DFT results

crystal  space group  method  density of states within about 0.2 eV of the Fermi energy [states/eV per atom]  mean Fermi speed [10⁵ m/s]
TiCrCSi  R3m  DFT-LDA  0.960  2.333